First-principles data

MACE-MPA-0 (machine-learned potential) predicts that C4Nb3Ti (space group Cmmm) has a modulus of rigidity (Hill average) of 187.9 GPa, a VRH-averaged elastic modulus E of 469.6 GPa, a Voigt-Reuss-Hill Poisson ratio ν_VRH of 0.250, a polycrystalline P-wave velocity of 8.968 km s⁻¹, a transverse acoustic velocity vT in polycrystalline form of 5.178 km s⁻¹ and a θD from the mean sound velocity of 767.3 K.
PET-OMat-S (machine-learned potential) predicts that Cd2NSnY (space group P4/mmm) has a modulus of rigidity (Hill average) of 29.98 GPa, a VRH-averaged elastic modulus E of 78.71 GPa, an elastic constant C11 of 91.88 GPa, an elastic constant C12 of 52.26 GPa, an elastic constant C13 of 47.71 GPa and an elastic constant C33 of 169.2 GPa.
GAM gives Na2SiN2 (space group C2/m) a modulus of rigidity (Hill average) of 17.45 GPa, a VRH-averaged elastic modulus E of 45.14 GPa and a Voigt-Reuss-Hill Poisson ratio ν_VRH of 0.293.
MACE-MPA-0 (machine-learned potential) predicts that B2CoIrSr (space group I-4m2) has a modulus of rigidity (Hill average) of 49.28 GPa, a VRH-averaged elastic modulus E of 124.0 GPa, an elastic constant C11 of 222.2 GPa, an elastic constant C12 of 29.95 GPa, an elastic constant C13 of 40.09 GPa and an elastic constant C33 of 125.3 GPa.
PET-MAD-S 1.6 (machine-learned potential) predicts that ordered Ti1.5Hf0.5In (space group P4/mmm) has a modulus of rigidity (Hill average) of 49.32 GPa, a VRH-averaged elastic modulus E of 125.9 GPa, an elastic constant C11 of 164.5 GPa, an elastic constant C12 of 39.41 GPa, an elastic constant C13 of 71.95 GPa and an elastic constant C33 of 150.1 GPa.
PET-OMat-S+D3(BJ) (machine-learned potential) gives S2Se4Sn2Te (space group C2) a modulus of rigidity (Hill average) of 17.13 GPa, a VRH-averaged elastic modulus E of 43.75 GPa, a maximum zone-centre vibrational frequency of the computational cell of 285.7 cm^-1, an alloy formation enthalpy from the P-31m parent compounds Sn2TeS6 and Sn2TeSe6 of 2.353 meV atom⁻¹ and a Voigt-Reuss-Hill Poisson ratio ν_VRH of 0.277.
MACE-MPA-0 (machine-learned potential) predicts that Al3AuHf3Si2 (space group P-62m) has a modulus of rigidity (Hill average) of 57.56 GPa, a VRH-averaged elastic modulus E of 154.0 GPa, an elastic constant C11 of 201.6 GPa, an elastic constant C12 of 127.8 GPa, an elastic constant C13 of 131.7 GPa and an elastic constant C33 of 241.9 GPa.
PBEsol predicts that In3N7Sc4 (space group Immm) has a modulus of rigidity (Hill average) of 119.8 GPa, a VRH-averaged elastic modulus E of 298.8 GPa, a Voigt-Reuss-Hill Poisson ratio ν_VRH of 0.247, a polycrystalline P-wave velocity of 7.536 km s⁻¹ and a transverse acoustic velocity vT in polycrystalline form of 4.368 km s⁻¹.